DFT results

Tl₂InUS₄ (thallium indium uranium sulfide) (space group P2/m) was studied in r2SCAN+rVV10, where its saturation magnetization equals 0.16 T and its spin polarization of the density of states at the Fermi level equals 39 %. Cs₂UF₆ (cesium uranium fluoride) (space group P3̄m1) was studied in HSE06, where its max abs(m) in U atomic spheres equals 1.66 Bohr magnetons. intermetallic BaPd₂Al (space group Pmmn) was studied in r²SCAN, where its free-carrier plasma frequency equals 4.10 eV, its Fermi velocity vF (rms) equals 6.74 ×10⁵ m/s, its λ × ρ0 equals 21.2 ×10⁻¹⁶ Ω m², its min. plasma freq. equals 1.90 eV, its maximum Drude plasma frequency equals 5.12 eV and its electrical resistivity times electron mean free path (ρ·λ) for transport along the best axis equals 14.8 ×10⁻¹⁶ Ω m². Within r²SCAN, La3IrIn (space group P21/m) is found to have an E_form of -0.66 eV per atom. Within r2SCAN+rVV10, Tl₃InSn₃S₈ (thallium indium tin sulfide) (space group R3̄m) is found to have a free-carrier plasma frequency of 2.70 eV, a Fermi velocity vF (rms) of 3.60 ×10⁵ m/s, a λ × ρ0 of 26.7 ×10⁻¹⁶ Ω m², a min. plasma freq. of 2.54 eV, a maximum Drude plasma frequency of 3.01 eV and an electrical resistivity times electron mean free path (ρ·λ) for transport along the best axis of 21.9 ×10⁻¹⁶ Ω m². Within r²SCAN, CaLaZn2Si2 (space group P-3m1) is found to have a ρλ figure of merit along the worst transport axis of 82.1 ×10⁻¹⁶ Ω m². NaAgAl₂Te₄ (sodium silver aluminum telluride) (space group I4̄) was studied in r2SCAN+rVV10, where its volume equals 31.9 A^3/atom. Within r²SCAN, Zr3Cu3Zn8 (space group Immm) is found to have an imaginary part of the interband dielectric function at 3 eV of 10 and an imaginary part of the interband dielectric function at 5 eV of 13. intermetallic Sr₂AgIn₃Al₄ (space group P4̄m2) was studied in r²SCAN, where its ρλ figure of merit along the worst transport axis equals 103 ×10⁻¹⁶ Ω m². Rb2AgPu3O12 (space group R-3m) was studied in r²SCAN, where its saturation magnetization equals 0.037 T. C16H24N6O8 (space group P-1) was studied in r2SCAN+rVV10, where its elastic stiffness constant C44 equals 20.1 GPa, its elastic stiffness constant C55 equals 26.3 GPa, its elastic stiffness constant C66 equals 7.3 GPa, its elastic stiffness constant C14 equals 10.9 GPa, its elastic stiffness constant C15 equals 17.0 GPa and its elastic stiffness constant C16 equals 6.7 GPa. intermetallic Sc₄Ir₂ZnGa (space group R3̄m) was studied in r²SCAN, where its Ga 4s PDOS per atom integrated over occupied states equals 1.3, its Ga 4s-band center vs. EF (occupied states) equals -6.83 eV, its Ga 4p PDOS per atom integrated over occupied states equals 2.7 and its Ga 4p-band center vs. EF (occupied states) equals -2.68 eV.